{"compound": "LaLuAl2O6", "space_group": "P-3m1", "method": "SevenNet-0 (machine-learned potential)", "modulus of rigidity (Hill average) [GPa]": 61.39, "Hill Young's modulus EH [GPa]": 163.4, "C11 [GPa]": 196.0, "C12 [GPa]": 118.5, "C13 [GPa]": 146.3, "C33 [GPa]": 269.4}
{"compound": "BaSnO2Te", "space_group": "P4/mmm", "method": "MACE-MPA-0 (machine-learned potential)", "C44 [GPa]": 6.46, "ν_VRH": 0.332}
{"compound": "TaO2F (tantalum dioxide fluoride)", "space_group": "P4/mmm", "method": "SevenNet-0 (machine-learned potential)", "E_form [eV/atom]": -2.92}
{"compound": "WSeTe", "system": "nanosheet, uniaxial strain of +6% parallel to the shortest primitive vector", "method": "DFT-PBE", "strain-induced change in total energy [meV per atom]": 23.75, "in-plane uniaxial stress (+ tensile, − compressive) [N/m]": 3.836}
{"compound": "PbSnZr2O6", "space_group": "P4/mmm", "method": "SevenNet-0 (machine-learned potential)", "remark": "without LO-TO splitting", "highest phonon wavenumber at q = 0 (without LO–TO splitting) [1/cm]": 738}
{"compound": "Fe4Ir2PtNi", "space_group": "C2/m", "method": "DFT-PBE", "electronic density of states near the Fermi level (within about 0.2 eV) [states/eV per atom]": 1.054, "spin polarization near EF [%]": 3.41, "maximum spin magnetic moment on a single atom [μB]": 2.601}
{"compound": "Sc4AlN5", "space_group": "R-3m", "method": "PET-OMat-S (machine-learned potential)", "incompressibility [GPa]": 199}
{"compound": "Zn3InAlO6", "space_group": "R3m", "method": "DFT-PBEsol", "mean atomic volume [Å³/atom]": 11.4}
{"compound": "Co2Cu3", "space_group": "R-3m", "method": "DFT-PBEsol", "mean atomic volume [Å³/atom]": 10.9}
{"compound": "hexagonal boron nitride", "system": "+1% strain applied along the [0001] axis", "method": "r2SCAN+rVV10", "lattice constant a [Å]": 2.501, "lattice parameter c [Å]": 6.597, "volumetric mass density [g cm⁻³]": 2.306, "mean nearest-neighbor separation [Å]": 1.444, "shortest B–neighbor distance in the first coordination shell [Å]": 1.444, "maximum first-shell B–neighbour separation r_max [Å]": 1.444, "measured": "unstrained BN (hexagonal (h-BN), P63/mmc): a = 2.5, c = 6.66 Å; unstrained BN (hexagonal, P63/mmc): density 2.2 g/cm³"}
{"compound": "KBiTi2O6", "space_group": "Fm-3m", "system": "on the lattice of KBiHf2O6", "method": "HSEsol", "calculated bandgap energy [eV]": 2.16, "measured": "unstrained K0.5Bi0.5TiO3 (alloy, P4mm): optical gap 3.01 eV (ceramic, direct, (αhν)^2 plot, UV-visible Tauc plot)"}
{"compound": "RbSbF6", "space_group": "R-3", "system": "on the lattice of CsSbF6", "method": "DFT-PBE", "remark": "without LO-TO splitting", "highest phonon wavenumber at q = 0 (without LO–TO splitting) [1/cm]": 564}
{"compound": "In3GaO6", "space_group": "R-3", "system": "ordered, space group R-3, 50% unlike pairs", "method": "SevenNet-0+D3(BJ) (machine-learned potential)", "ΔE vs. R3 order [meV per atom]": 5.776}
{"compound": "MoP (molybdenum monophosphide)", "space_group": "P-6m2", "system": "+2.4% isotropic strain within the (0001) plane", "method": "DFT-PBEsol", "relative change in the (0001) interplanar spacing [%]": -1.448}
{"compound": "CaSrTi2O6", "space_group": "P4mm", "system": "+3% isotropic strain within the (001) plane", "method": "DFT-PBE", "relative change in the (001) interplanar spacing [%]": -3.429}
{"compound": "Cu2WS4 (copper tungsten sulfide)", "space_group": "P-42m", "system": "-1.5% isotropic strain within the (001) plane", "method": "PET-OMAD-S+D3(BJ) (machine-learned potential)", "strain-induced change in total energy [meV per atom]": 4.101, "average in-plane stress (tensile positive) [GPa]": -2.285}
{"compound": "EuCo6Ge6", "space_group": "Cmcm", "method": "PBE+U", "maximum spin magnetic moment on a single atom [μB]": 6.660}
{"compound": "Hf2TiSnS8", "system": "sheet, +1.6% biaxial strain in its plane", "method": "DFT-HSE06", "electron affinity (EA) [eV]": 5.52}
{"compound": "Cd2Zn4S3Te3", "space_group": "Cm", "system": "+1% isotropic strain within the (001) plane", "method": "DFT-r2SCAN", "remark": "doubtful", "directional harmonic mean hole mass ⟨1/mh*⟩⁻¹ [m0]": 0.294}
{"compound": "Ta2Si4C5", "space_group": "R-3m", "method": "PET-MAD-S 1.6 (machine-learned potential)", "remark": "doubtful: it includes the strain energy of another functional's geometry", "E_form [eV/atom]": -0.08}
{"compound": "GeSiN2O", "space_group": "P21", "system": "-2.4% biaxial strain in the (001) plane", "method": "DFT (LDA)", "directional harmonic mean hole mass ⟨1/mh*⟩⁻¹ [m0]": 1.624, "strain-induced change in total energy [meV per atom]": 11.65, "average in-plane stress (tensile positive) [GPa]": -5.946}
{"compound": "TlAuO", "space_group": "Cmme", "method": "DFT-PBEsol", "mean atomic volume [Å³/atom]": 22.2}
{"compound": "ZrPtSi2", "space_group": "Pmc21", "method": "WC", "electronic density of states near the Fermi level (within about 0.2 eV) [states/eV per atom]": 0.500}
{"compound": "Fe2Co3Au3", "space_group": "P-4m2", "method": "revTPSS", "net magnetization [Bohr magnetons per atom]": 1.41}